{"compound": "HgZnS2 (mercury zinc sulfide)", "space_group": "Pmc2_1", "method": "DFT-r2SCAN", "frequency of the lowest Γ-point optical mode (negative values denote imaginary frequencies) [cm⁻¹]": 25.01, "κl,avg (300 K) [W m⁻¹ K⁻¹]": 1.974, "mean phonon thermal conductivity κph at 300 K, excluding phonon-isotope scattering [W m⁻¹ K⁻¹]": 2.002}
{"compound": "In2Ga2AsP2Sb", "space_group": "P2", "method": "DFT-r2SCAN", "frequency of the lowest Γ-point optical mode (negative values denote imaginary frequencies) [cm⁻¹]": 58.03}
{"compound": "SrLaCu intermetallic", "space_group": "Cmcm", "method": "DFT-HSE06", "frequency of the lowest Γ-point optical mode (negative values denote imaginary frequencies) [cm⁻¹]": 37.99}
{"compound": "CrRh intermetallic", "space_group": "P4/mmm", "method": "DFT-PBEsol", "frequency of the lowest Γ-point optical mode (negative values denote imaginary frequencies) [cm⁻¹]": 165.2}
{"compound": "V4AuSiC2", "space_group": "P-6m2", "method": "PET-MAD-S 1.6 (machine-learned potential)", "frequency of the lowest Γ-point optical mode (negative values denote imaginary frequencies) [cm⁻¹]": 79.26}
{"compound": "BaHgSe2 (barium mercury selenide)", "space_group": "Amm2", "system": "[100] axis strained uniaxially by +1%", "method": "DFT-PBEsol", "frequency of the lowest Γ-point optical mode (negative values denote imaginary frequencies) [cm⁻¹]": 25.86}
{"compound": "MgZn6In intermetallic", "space_group": "P-6m2", "method": "DFT-PBEsol", "frequency of the lowest Γ-point optical mode (negative values denote imaginary frequencies) [cm⁻¹]": 32.45}
{"compound": "CsScTe2 (cesium scandium telluride)", "space_group": "R-3m", "method": "SevenNet-l3i5 (machine-learned potential)", "frequency of the lowest Γ-point optical mode (negative values denote imaginary frequencies) [cm⁻¹]": 45.49}
{"compound": "Ag2TeF6", "space_group": "P-31m", "method": "SevenNet-l3i5+D3(BJ) (machine-learned potential)", "frequency of the lowest Γ-point optical mode (negative values denote imaginary frequencies) [cm⁻¹]": -106.4}
{"compound": "Cu2In4SbPS4", "space_group": "C222", "method": "DFT-PBEsol", "frequency of the lowest Γ-point optical mode (negative values denote imaginary frequencies) [cm⁻¹]": 41.17}
{"compound": "RbH2I", "space_group": "Pmmn", "system": "on the lattice of CsH2I", "method": "r2SCAN+D3(BJ)", "frequency of the lowest Γ-point optical mode (negative values denote imaginary frequencies) [cm⁻¹]": -162.7}
{"compound": "Hf3Te2 (hafnium telluride)", "space_group": "I4/mmm", "system": "under biaxial strain of +1.5% in the (001) plane, other dimensions fixed", "method": "r2SCAN+D3(BJ)", "frequency of the lowest Γ-point optical mode (negative values denote imaginary frequencies) [cm⁻¹]": 57.07}